Calculated properties

compound & case & theory & remark & Zr-H bond distance [Å] & length of the shortest zirconium–oxygen bond [Å] & d_max(Zr–O) [Å] \\
\hline
ZrO2(-111) (monoclinic, clean surface) & surface Zr atom (bonded to H and 6 O; 1.3 Å below the adsorbate-free surface's top heavy atom) beside reacted SiHMe3 (split into C3H9Si (on O) and H (on Zr)), coverage 0.75 per nm² & r2SCAN+rVV10 & other products may be lower & 1.99 & 2.06 & 2.24 \\